BaCaCuO$_3$ (space group C2/m, #12)
functional: r²SCAN
compression modulus: 104 GPa

Cr$_4$Al$_{13}$Si$_4$ (space group F-43m, #216)
functional: r²SCAN
average volume of chromium atoms by Bader partitioning: 18.9 Å³
average volume of aluminum atoms by Bader partitioning: 11.9 Å³
average volume of silicon atoms by Bader partitioning: 22.0 Å³

Cs$_2$GeSe$_2$S (space group C2/m, #12)
functional: r2SCAN+rVV10
average volume per atom: 36.0 A^3/atom

B2 FeSi
functional: r²SCAN
σ$_{abs}$/V for a small spherical nanoparticle in water at λ = 400–700 nm: 10 μm²/μm³
σ$_{abs}$/V for a small spherical nanoparticle in water at λ = 700–1350 nm: 5.1 μm²/μm³